Compound & Symmetry & Case & Functional & Average distance between the defect S and its 3 neighbouring Si atoms in a supercell of 64 lattice sites sampled at a single k-point [Å] \\
\hline
diamond cubic Si & Fd-3m & S-Te pair (S_Si–Te_Si), charge 0, C3v symmetry & PBEsol at r2SCAN's lattice & 2.317 \\